Computed values

La2ZnRhO6 (R-3) was studied in r²SCAN, where its plasma frequency equals 0.30 eV, its rms Fermi velocity equals 0.75 ×10⁵ m/s, its resistivity times mean free path equals 446 ×10⁻¹⁶ Ω m², its lowest plasma frequency equals 0.29 eV, its highest plasma frequency equals 0.31 eV and its resistivity times mean free path along best axis equals 433 ×10⁻¹⁶ Ω m².
Pd5Ti6Ge (Cmmm) was studied in r²SCAN, where its plasma frequency equals 2.88 eV, its rms Fermi velocity equals 2.59 ×10⁵ m/s, its resistivity times mean free path equals 16.4 ×10⁻¹⁶ Ω m², its lowest plasma frequency equals 2.66 eV, its highest plasma frequency equals 3.13 eV and its resistivity times mean free path along best axis equals 13.6 ×10⁻¹⁶ Ω m².
Within r²SCAN, Ti4Ag3LaO12 (Im-3) is found to have a plasma frequency of 1.48 eV, a rms Fermi velocity of 1.92 ×10⁵ m/s, a resistivity times mean free path of 43.6 ×10⁻¹⁶ Ω m² and a spin polarisation of current of -100 %.
Within r²SCAN, BaSrCuGeSi2 (Fmmm) is found to have a plasma frequency of 1.29 eV, a rms Fermi velocity of 3.05 ×10⁵ m/s, a resistivity times mean free path of 97.2 ×10⁻¹⁶ Ω m², a lowest plasma frequency of 0.86 eV, a highest plasma frequency of 1.79 eV and a resistivity times mean free path along best axis of 52.9 ×10⁻¹⁶ Ω m².
La2SnP (Cmcm) was studied in r²SCAN+rVV10, where its plasma frequency equals 2.26 eV, its rms Fermi velocity equals 3.57 ×10⁵ m/s, its resistivity times mean free path equals 37.3 ×10⁻¹⁶ Ω m², its lowest plasma frequency equals 1.72 eV, its highest plasma frequency equals 2.87 eV and its resistivity times mean free path along best axis equals 22.1 ×10⁻¹⁶ Ω m².
Ti2P (I4/mmm) was studied in r²SCAN, where its plasma frequency equals 3.76 eV, its rms Fermi velocity equals 3.86 ×10⁵ m/s, its resistivity times mean free path equals 14.1 ×10⁻¹⁶ Ω m², its lowest plasma frequency equals 2.50 eV, its highest plasma frequency equals 4.26 eV and its resistivity times mean free path along best axis equals 11.2 ×10⁻¹⁶ Ω m².
Ca2LaZn2Ge2 (R-3m) was studied in r²SCAN+rVV10, where its plasma frequency equals 2.43 eV, its rms Fermi velocity equals 3.51 ×10⁵ m/s, its resistivity times mean free path equals 30.6 ×10⁻¹⁶ Ω m², its lowest plasma frequency equals 1.94 eV, its highest plasma frequency equals 2.65 eV and its resistivity times mean free path along best axis equals 27.1 ×10⁻¹⁶ Ω m².
Within r²SCAN, CaMgSi2 (Pnma) is found to have a plasma frequency of 2.40 eV, a rms Fermi velocity of 6.18 ×10⁵ m/s, a resistivity times mean free path of 57.8 ×10⁻¹⁶ Ω m², a lowest plasma frequency of 0.76 eV, a highest plasma frequency of 3.95 eV and a resistivity times mean free path along best axis of 22.5 ×10⁻¹⁶ Ω m².
Within r²SCAN, Ba2Ga3Sn (Pmm2) is found to have a plasma frequency of 2.48 eV, a rms Fermi velocity of 4.18 ×10⁵ m/s, a resistivity times mean free path of 34.2 ×10⁻¹⁶ Ω m², a lowest plasma frequency of 2.33 eV, a highest plasma frequency of 2.66 eV and a resistivity times mean free path along best axis of 30.9 ×10⁻¹⁶ Ω m².
Mg4Pd5Zn (P4/mmm) was studied in r²SCAN, where its plasma frequency equals 6.38 eV, its rms Fermi velocity equals 8.86 ×10⁵ m/s, its resistivity times mean free path equals 12.2 ×10⁻¹⁶ Ω m², its lowest plasma frequency equals 5.88 eV, its highest plasma frequency equals 7.27 eV and its resistivity times mean free path along best axis equals 10.7 ×10⁻¹⁶ Ω m².
TaPt3 (P21/m) was studied in r²SCAN, where its plasma frequency equals 2.62 eV, its rms Fermi velocity equals 3.55 ×10⁵ m/s, its resistivity times mean free path equals 28.4 ×10⁻¹⁶ Ω m², its lowest plasma frequency equals 1.99 eV, its highest plasma frequency equals 3.00 eV and its resistivity times mean free path along best axis equals 22.8 ×10⁻¹⁶ Ω m².
Within r²SCAN, Cr5Te4Se4 (C2/m) is found to have a plasma frequency of 2.00 eV, a rms Fermi velocity of 3.12 ×10⁵ m/s, a resistivity times mean free path of 42.8 ×10⁻¹⁶ Ω m², a lowest plasma frequency of 1.83 eV, a highest plasma frequency of 2.19 eV and a resistivity times mean free path along best axis of 37.9 ×10⁻¹⁶ Ω m².
ZrPd6Au2 (P42/mnm) was studied in r²SCAN, where its plasma frequency equals 4.39 eV, its rms Fermi velocity equals 5.73 ×10⁵ m/s, its resistivity times mean free path equals 15.7 ×10⁻¹⁶ Ω m², its lowest plasma frequency equals 3.43 eV, its highest plasma frequency equals 4.80 eV and its resistivity times mean free path along best axis equals 13.7 ×10⁻¹⁶ Ω m².
Zn6AuPd2 (P-62m) was studied in r²SCAN, where its plasma frequency equals 6.77 eV, its rms Fermi velocity equals 9.53 ×10⁵ m/s, its resistivity times mean free path equals 11.4 ×10⁻¹⁶ Ω m², its lowest plasma frequency equals 5.59 eV, its highest plasma frequency equals 7.29 eV and its resistivity times mean free path along best axis equals 10.7 ×10⁻¹⁶ Ω m².
Within r²SCAN, YHfPt4Si2 (Amm2) is found to have a plasma frequency of 3.19 eV, a rms Fermi velocity of 4.87 ×10⁵ m/s, a resistivity times mean free path of 25.4 ×10⁻¹⁶ Ω m², a lowest plasma frequency of 1.99 eV, a highest plasma frequency of 3.96 eV and a resistivity times mean free path along best axis of 18.7 ×10⁻¹⁶ Ω m².
La3Ag2Zn2Si4 (Immm) was studied in r²SCAN, where its plasma frequency equals 2.62 eV, its rms Fermi velocity equals 3.73 ×10⁵ m/s, its resistivity times mean free path equals 29.7 ×10⁻¹⁶ Ω m², its lowest plasma frequency equals 1.79 eV, its highest plasma frequency equals 2.98 eV and its resistivity times mean free path along best axis equals 22.0 ×10⁻¹⁶ Ω m².
Rh5TiSc2B2 (P4/mbm) was studied in r²SCAN, where its plasma frequency equals 3.33 eV, its rms Fermi velocity equals 5.18 ×10⁵ m/s, its resistivity times mean free path equals 23.9 ×10⁻¹⁶ Ω m², its lowest plasma frequency equals 1.13 eV, its highest plasma frequency equals 5.55 eV and its resistivity times mean free path along best axis equals 8.87 ×10⁻¹⁶ Ω m².
Within r²SCAN, TaZr2ScC4 (P2/m) is found to have a plasma frequency of 3.34 eV, a rms Fermi velocity of 6.16 ×10⁵ m/s, a resistivity times mean free path of 28.2 ×10⁻¹⁶ Ω m², a lowest plasma frequency of 3.29 eV, a highest plasma frequency of 3.44 eV and a resistivity times mean free path along best axis of 25.9 ×10⁻¹⁶ Ω m².
Within r²SCAN, MnHf2B2 (P4/mbm) is found to have a plasma frequency of 3.29 eV, a rms Fermi velocity of 4.23 ×10⁵ m/s, a resistivity times mean free path of 20.0 ×10⁻¹⁶ Ω m², a lowest plasma frequency of 2.43 eV, a highest plasma frequency of 4.55 eV and a resistivity times mean free path along best axis of 10.3 ×10⁻¹⁶ Ω m².
Within r²SCAN, Ir2MnTi3 (P4/mmm) is found to have a plasma frequency of 3.91 eV, a rms Fermi velocity of 3.30 ×10⁵ m/s, a resistivity times mean free path of 11.7 ×10⁻¹⁶ Ω m², a lowest plasma frequency of 2.56 eV, a highest plasma frequency of 4.44 eV and a resistivity times mean free path along best axis of 9.11 ×10⁻¹⁶ Ω m².
YMnRhGe2 (I-4m2) was studied in r²SCAN, where its plasma frequency equals 2.36 eV, its rms Fermi velocity equals 3.26 ×10⁵ m/s, its resistivity times mean free path equals 31.0 ×10⁻¹⁶ Ω m², its lowest plasma frequency equals 2.27 eV, its highest plasma frequency equals 2.55 eV and its resistivity times mean free path along best axis equals 25.6 ×10⁻¹⁶ Ω m².
Sc6As2P3Te (C2/m) was studied in r²SCAN, where its plasma frequency equals 3.15 eV, its rms Fermi velocity equals 6.33 ×10⁵ m/s, its resistivity times mean free path equals 32.3 ×10⁻¹⁶ Ω m², its lowest plasma frequency equals 2.74 eV, its highest plasma frequency equals 3.54 eV and its resistivity times mean free path along best axis equals 26.7 ×10⁻¹⁶ Ω m².
Pd4P (I41/a) was studied in r²SCAN, where its plasma frequency equals 4.11 eV, its rms Fermi velocity equals 4.93 ×10⁵ m/s, its resistivity times mean free path equals 15.1 ×10⁻¹⁶ Ω m², its lowest plasma frequency equals 3.58 eV, its highest plasma frequency equals 4.35 eV and its resistivity times mean free path along best axis equals 13.7 ×10⁻¹⁶ Ω m².
Within r²SCAN+rVV10, SrZn3Sb3 (R-3) is found to have a plasma frequency of 2.62 eV, a rms Fermi velocity of 4.83 ×10⁵ m/s, a resistivity times mean free path of 39.0 ×10⁻¹⁶ Ω m², a lowest plasma frequency of 1.67 eV, a highest plasma frequency of 2.98 eV and a resistivity times mean free path along best axis of 29.5 ×10⁻¹⁶ Ω m².
Within r²SCAN+rVV10, AgTlKCl4 (Cmcm) is found to have a plasma frequency of 1.84 eV, a rms Fermi velocity of 3.27 ×10⁵ m/s, a resistivity times mean free path of 53.0 ×10⁻¹⁶ Ω m², a lowest plasma frequency of 0.47 eV, a highest plasma frequency of 2.31 eV and a resistivity times mean free path along best axis of 34.8 ×10⁻¹⁶ Ω m².
Within r²SCAN, Mg23Nd6C (Fm-3m) is found to have a plasma frequency of 1.76 eV, a rms Fermi velocity of 2.16 ×10⁵ m/s and a resistivity times mean free path of 39.8 ×10⁻¹⁶ Ω m².
Sn3GaCu4Ca2 (P-4m2) was studied in r²SCAN, where its plasma frequency equals 5.84 eV, its rms Fermi velocity equals 8.40 ×10⁵ m/s, its resistivity times mean free path equals 12.4 ×10⁻¹⁶ Ω m², its lowest plasma frequency equals 5.39 eV, its highest plasma frequency equals 6.05 eV and its resistivity times mean free path along best axis equals 11.2 ×10⁻¹⁶ Ω m².
SrPd2Ge (Pmmn) was studied in r²SCAN, where its plasma frequency equals 4.26 eV, its rms Fermi velocity equals 6.05 ×10⁵ m/s, its resistivity times mean free path equals 18.9 ×10⁻¹⁶ Ω m², its lowest plasma frequency equals 1.25 eV, its highest plasma frequency equals 5.25 eV and its resistivity times mean free path along best axis equals 12.8 ×10⁻¹⁶ Ω m².
Within r²SCAN, MgPd9In2 (P4/mmm) is found to have a plasma frequency of 4.75 eV, a rms Fermi velocity of 3.99 ×10⁵ m/s, a resistivity times mean free path of 10.5 ×10⁻¹⁶ Ω m², a lowest plasma frequency of 4.46 eV, a highest plasma frequency of 4.88 eV and a resistivity times mean free path along best axis of 10.0 ×10⁻¹⁶ Ω m².
Within r²SCAN, AlCu2 (P-3m1) is found to have a plasma frequency of 7.98 eV, a rms Fermi velocity of 11.7 ×10⁵ m/s, a resistivity times mean free path of 9.24 ×10⁻¹⁶ Ω m², a lowest plasma frequency of 7.29 eV, a highest plasma frequency of 8.30 eV and a resistivity times mean free path along best axis of 8.63 ×10⁻¹⁶ Ω m².
Al9Mg2Sr (R-3m) was studied in r²SCAN, where its plasma frequency equals 6.00 eV, its rms Fermi velocity equals 7.86 ×10⁵ m/s, its resistivity times mean free path equals 11.5 ×10⁻¹⁶ Ω m², its lowest plasma frequency equals 5.78 eV, its highest plasma frequency equals 6.42 eV and its resistivity times mean free path along best axis equals 10.2 ×10⁻¹⁶ Ω m².
Within r²SCAN, CoSmSi (P4/nmm) is found to have a plasma frequency of 2.31 eV, a rms Fermi velocity of 3.18 ×10⁵ m/s, a resistivity times mean free path of 33.0 ×10⁻¹⁶ Ω m², a lowest plasma frequency of 1.82 eV, a highest plasma frequency of 2.52 eV and a resistivity times mean free path along best axis of 28.7 ×10⁻¹⁶ Ω m².